{"compound": "Zr3CN2", "space_group": "C2/m", "system": "fixed Ti3CN2 cell", "method": "optB88-vdW", "electronic density of states near the Fermi level (within about 0.4 eV) [states/eV per atom]": 0.229}
{"compound": "ScAsSe2Te", "system": "2D sheet, fixed ScSbSe2Te cell", "method": "HSE06", "remark": "doubtful", "electron affinity χ [eV]": 5.28}
{"compound": "CuZn3O4", "space_group": "Pm", "method": "PBE", "average volume per atom [Å3/atom]": 12.3}
{"compound": "Li3Au", "space_group": "Fm-3m", "method": "MS2", "remark": "without LO-TO splitting", "highest Γ-point phonon frequency [1/cm]": 380}
{"compound": "Co3NiSi4", "space_group": "R3", "method": "LDA", "electronic density of states near the Fermi level (within about 0.2 eV) [states/eV per atom]": 0.378}
{"compound": "A15 V3Al", "method": "PBEsol", "average volume per atom [Å3/atom]": 13.5}
{"compound": "Mg2CdZn3O6", "space_group": "Pmmm", "system": "(001) in-plane biaxial strain of +1.6%", "method": "r2SCAN", "cell parameter a [Å]": 3.103, "lattice parameter b [Å]": 4.456, "lattice parameter c [Å]": 9.109, "ρ [g/cm3]": 5.974, "average nearest-neighbor distance [Å]": 2.129, "shortest O nearest-neighbour distance [Å]": 2.087}
{"compound": "Sc3B5As8", "space_group": "Pm", "system": "fixed Al3B5As8 cell", "method": "PBEsol", "electronic density of states near the Fermi level (within about 0.4 eV) [states/eV per atom]": 0.341}
{"compound": "SrAl2Se4", "space_group": "Cccm", "system": "fixed SrGa2Se4 cell", "method": "vdW-DF-cx", "effective mass of electrons [mₑ]": 0.21}
{"compound": "W3MoSe8", "space_group": "P-6m2", "method": "PBE0@PBE", "calculated band gap Eg [eV]": 2.06}
{"compound": "Ca2STe", "space_group": "P-6m2", "method": "PBEsol", "remark": "without LO-TO splitting", "highest Γ-point phonon frequency [1/cm]": 249}
{"compound": "CuCd2ZnO4", "space_group": "Pm", "method": "PBE", "average volume per atom [Å3/atom]": 14.3}
{"compound": "GaCdInO4", "space_group": "R3m", "method": "r2SCAN0", "calculated smallest valence-to-conduction band gap at the same k-point [eV]": 3.281}
{"compound": "titanium(IV) oxide", "space_group": "P6222", "system": "applied [1-100]–[11-20] shear of +1.5%", "method": "PBEsol", "strain energy [meV atom⁻¹]": 0.258, "τ_shear [GPa]": 0.290}
{"compound": "HfZrSe4", "space_group": "P21/m", "system": "-2% [100] uniaxial strain", "method": "SevenNet-l3i5 (machine-learned potential)", "strain energy [meV atom⁻¹]": 1.794, "uniaxial stress (+ tensile, − compressive) [GPa]": -1.215}
{"compound": "WMoTe4", "space_group": "Pmmn", "method": "rVV10", "remark": "doubtful: the k-points may have missed a band edge, or a crossing of bands", "effective mass of electrons [mₑ]": 0.53}
{"compound": "zincblende beryllium monosulfide", "space_group": "F-43m", "method": "PBEsol", "average ε∞": 5.394, "zero-frequency electronic refractive index (directional average)": 2.322, "double refraction (ne − no)": 0.000}
{"compound": "CaPb9Co2", "space_group": "P6/mmm", "method": "PBE", "average volume per atom [Å3/atom]": 29.4}
{"compound": "Sc2InN3", "space_group": "P-3m1", "method": "LDA", "calculated band gap Eg [eV]": 0.95}
{"compound": "Mg2CrNO6", "space_group": "Cmcm", "method": "PBE+U", "largest on-site spin moment [Bohr magnetons]": 2.910}
{"compound": "BaCaTi2O6", "space_group": "P4/mmm", "system": "+3% biaxial strain in the (001) plane, other dimensions held", "method": "rigid-ion Morse (force field)", "strain energy [meV atom⁻¹]": 23.55, "direction-averaged in-plane stress σip (positive for tension) [GPa]": 9.567}
{"compound": "SnBiSbSe4", "space_group": "R3m", "method": "r2SCAN+rVV10", "average volume per atom [Å3/atom]": 26.7}
{"compound": "hexagonal lithium zinc antimonide", "space_group": "P63mc", "system": "pressurized to 6 GPa", "method": "PBE+D3", "average volume per atom [Å3/atom]": 18.5}
{"compound": "Ca5CdO6", "space_group": "Cm", "system": "-1.5% [100] uniaxial strain", "method": "PBE", "calculated smallest valence-to-conduction band gap at the same k-point [eV]": 2.543}